formula	symmetry	system	functional	result
TiVFe6	P4/mmm	double counting: fixed, bands: r2scan, kelvin: 600	r2SCAN+DMFT at 600 K with a fixed double counting	resistivity's change with a tenth of the assumed scattering rate 27 %; paramagnet's power factor at 600 K by DMFT 0.9 μW/(cm K²); paramagnet's electronic thermal conductivity at 600 K by DMFT 14.8 W/(m K)
NbV₂S	No. 121	double counting: fixed, bands: r2scan, kelvin: 600	r2SCAN+DMFT at 600 K with a fixed double counting	resistivity's change with a tenth of the assumed scattering rate 80 %
FeCoB	Fmmm	-	r2SCAN+DMFT at 600 K with a fixed double counting	resistivity's change with a tenth of the assumed scattering rate 23 %; paramagnet's electronic thermal conductivity at 600 K by DMFT 19.1 W/(m K)
Re₁₂Os₁₇	No. 217	-	r2SCAN+DMFT at 600 K with a fixed double counting	resistivity's change with a tenth of the assumed scattering rate 68 %
VMn₂B₄	No. 71	-	r2SCAN+DMFT at 600 K with a fixed double counting	resistivity's change with a tenth of the assumed scattering rate 18 %; paramagnet's power factor at 600 K by DMFT 0.1 μW/(cm K²); paramagnet's electronic thermal conductivity at 600 K by DMFT 15.8 W/(m K)
Zr₆FeGa₂	No. 189	-	r2SCAN+DMFT at 600 K with a fixed double counting	resistivity's change with a tenth of the assumed scattering rate 88 %
face-centered cubic Co	-	double counting: fixed, bands: r2scan, kelvin: 1500	r2SCAN+DMFT at 1500 K with a fixed double counting	resistivity's change with a tenth of the assumed scattering rate 51 %
Fe₅Pd₄	No. 139	double counting: fixed, bands: pbesol, kelvin: 600	PBEsol+DMFT at 600 K with a fixed double counting	resistivity's change with a tenth of the assumed scattering rate 5 %; paramagnet's power factor at 600 K by DMFT 0.5 μW/(cm K²); paramagnet's electronic thermal conductivity at 600 K by DMFT 14.3 W/(m K)
FeCo₄Ni₈	No. 87	double counting: fixed, bands: r2scan, kelvin: 600	r2SCAN+DMFT at 600 K with a fixed double counting	resistivity's change with a tenth of the assumed scattering rate 15 %; paramagnet's power factor at 600 K by DMFT 2.8 μW/(cm K²); paramagnet's electronic thermal conductivity at 600 K by DMFT 27.8 W/(m K)
MnCoP2	Pmc21	-	r2SCAN+DMFT at 600 K with a fixed double counting	resistivity's change with a tenth of the assumed scattering rate 26 %; paramagnet's electronic thermal conductivity at 600 K by DMFT 7.3 W/(m K)
Ti₃MnB₄	No. 47	-	r2SCAN+DMFT at 600 K with a fixed double counting	resistivity's change with a tenth of the assumed scattering rate 86 %
La₄Re₆O₁₉	No. 197	-	r2SCAN+DMFT at 600 K	resistivity's change with a tenth of the assumed scattering rate 77 %
FeCo5Ga2	R-3m	double counting: fixed, bands: r2scan, kelvin: 600	r2SCAN+DMFT at 600 K with a fixed double counting	resistivity's change with a tenth of the assumed scattering rate 4 %; paramagnet's power factor at 600 K by DMFT 1.3 μW/(cm K²); paramagnet's electronic thermal conductivity at 600 K by DMFT 8.9 W/(m K)
V6O13	C2/m	double counting: fixed, bands: r2scan, kelvin: 600	r2SCAN+DMFT at 600 K with a fixed double counting	resistivity's change with a tenth of the assumed scattering rate 18 %; paramagnet's electronic thermal conductivity at 600 K by DMFT 2.3 W/(m K)
MnOs	No. 221	double counting: fixed, bands: r2scan, kelvin: 600	r2SCAN+DMFT at 600 K with a fixed double counting	resistivity's change with a tenth of the assumed scattering rate 24 %; paramagnet's power factor at 600 K by DMFT 0.2 μW/(cm K²); paramagnet's electronic thermal conductivity at 600 K by DMFT 26.2 W/(m K)
GdCo2Ge2	I4/mmm	-	r2SCAN+DMFT at 600 K with a fixed double counting	resistivity's change with a tenth of the assumed scattering rate 86 %
CoOs	No. 51	double counting: fixed, bands: pbesol, kelvin: 600	PBEsol+DMFT at 600 K with a fixed double counting	resistivity's change with a tenth of the assumed scattering rate 74 %
GdCo₂B₂	No. 139	-	r2SCAN+DMFT at 600 K with a fixed double counting	resistivity's change with a tenth of the assumed scattering rate 89 %
Hf₂NbMn₃	No. 38	-	r2SCAN+DMFT at 600 K with a fixed double counting	resistivity's change with a tenth of the assumed scattering rate 28 %; paramagnet's electronic thermal conductivity at 600 K by DMFT 12.7 W/(m K)
V₂Mn₃Al	No. 65	-	r2SCAN+DMFT at 600 K with a fixed double counting	resistivity's change with a tenth of the assumed scattering rate 47 %
Mn₃CoB₄	No. 6	-	r2SCAN+DMFT at 600 K with a fixed double counting	resistivity's change with a tenth of the assumed scattering rate 17 %; paramagnet's electronic thermal conductivity at 600 K by DMFT 12.7 W/(m K)
VCoAs	No. 62	-	r2SCAN+DMFT at 600 K with a fixed double counting	resistivity's change with a tenth of the assumed scattering rate 38 %; paramagnet's electronic thermal conductivity at 600 K by DMFT 7.5 W/(m K)
Mn2Co3Si	Cmmm	-	r2SCAN+DMFT at 600 K with a fixed double counting	resistivity's change with a tenth of the assumed scattering rate 12 %; paramagnet's power factor at 600 K by DMFT 0.0 μW/(cm K²); paramagnet's electronic thermal conductivity at 600 K by DMFT 8.6 W/(m K)
Fe₃ZnC	No. 166	-	r2SCAN+DMFT at 600 K with a fixed double counting	resistivity's change with a tenth of the assumed scattering rate 20 %; paramagnet's power factor at 600 K by DMFT 0.0 μW/(cm K²); paramagnet's electronic thermal conductivity at 600 K by DMFT 8.9 W/(m K)